According to r²SCAN+rVV10, Na<sub>2</sub>Al<sub>2</sub>O(BO<sub>3</sub>)<sub>2</sub> in Cm has a shear modulus of 25.2 GPa and a Young's modulus E of 62.8 GPa. At the HSE06 level, Sr<sub>2</sub>YTaO<sub>6</sub> in I4/m shows a net magnetic moment μ of 0.00 μB per atom. At the r²SCAN+rVV10 level, KLi<sub>2</sub>Bi in P6<sub>3</sub>/mmc shows a ρ<sub>calc</sub> of 3.68 g/cm^3, a decomposition energy ΔE<sub>d</sub> (compound minus competing phases) of 27 meV/atom and an atomisation energy per atom of 2.25 eV per atom. At the r²SCAN+rVV10 level, WTe<sub>2</sub> in Pa-3 shows an average volume per atom of 25.3 Å³ per atom. According to r²SCAN, on the structure from HSEsol, LuInN<sub>2</sub> in R-3m has an ε<sub>∞</sub> (r2SCAN) of 7.78. According to PBE, Rb<sub>2</sub>PtP<sub>2</sub> in Cmcm has a formation enthalpy of -0.54 eV per atom. According to r²SCAN+U, MnFeO<sub>3</sub>(OH) in P2<sub>1</sub> has a calculated E<sub>g</sub> of 1.40 eV. At the r²SCAN level, ZnMn<sub>3</sub>O<sub>4</sub> in P2<sub>1</sub> shows a net magnetic moment μ of 0.00 μB per atom. At the HSE06 level, Cs<sub>2</sub>MgPuO<sub>6</sub> in I4/mmm shows a calculated E<sub>g</sub> of 0.00 eV. According to r²SCAN, Rb<sub>2</sub>BiAuO<sub>4</sub> in P-1 has an average volume per atom of 21.9 Å³ per atom. According to r²SCAN, ZrCuSn in Pnma has a net magnetic moment μ of 0.00 μB per atom. According to r²SCAN+rVV10, NaH<sub>2</sub>SO<sub>4</sub>(HSO<sub>4</sub>) in P1 has a net magnetic moment μ of 0.00 μB per atom.